Simulation summary

The recoil ejection of HfCl from the surface of amorphous HfO2 with 6.7 OH per 100 Å², then with 5.0 OH per 100 Å² replaced by Cl (outward-normal kick to HfCl (3× Hf-O, 2× Hf-Cl surface bonds, Hf at −2.36 Å relative to the highest atom), 1.19 nm² cell area, 0 K, one trajectory, 13.25 eV recoil, fragment comprising the kicked atoms and ligands that remained bound to them, less any that dissociated) was studied in r²SCAN molecular dynamics (remark: may be off, as the trajectory didn't conserve energy well; a learned potential made the glass), where its sum of the atomic-sphere magnetic moments of the departing fragment at 200.73 fs equals 0.00 μ_B and its sum of the atomic-sphere magnetic moments of the departing fragment at 265.23 fs equals 0.00 μ_B.